optB88-vdW//r2SCAN+rVV10 run on amorphous SiO2 with 4.1 OH per nm², reaction [C2H3O2]* + Mo(PhEt)2 → [C2H3O2]Mo(PhEt)* + PhEt (Mo(PhEt)2 = bis(ethylbenzene)molybdenum) at a full inhibitor layer of acetic acid (bound by AcOH + OH* → C2H3O2* + H2O; 3.4 per nm²), less one molecule per cell,, 1.45 nm² cell (remark: not checked against measurements; from a constrained structure, not a true saddle; one patch of a glass that a learned potential made; the constraint may raise the top; the products lie above the transition state; the slab has a lower form) finished: apparent activation energy relative to the separated reactants = 0.52 eV